| compound | space group | method | energy of formation [eV per atom] |
|---|---|---|---|
| SrNbWTe<sub>5</sub> | P-1 | r²SCAN | -0.67 |